Within RPBE on rescaled rev-vdW-DF2 geometries, outward diffusion of O at the Ru(10-10) surface (the most weakly bound atom of an adsorbed layer of 10.1 O atoms/nm² (7 per cell), with the others left on the surface, from its most stable site 2.15 to 4.3 Å deep to that up to 2.15 Å deep) (remark: not checked against measurements; metastable, as a structure with another adatom moved lies lower; the saddle leads to a state with another adatom moved; not the effective barrier, as the route passes a lower minimum that would trap the atom) is found to have a saddle-point energy relative to the initial site, ZPE not included of 1.41 eV.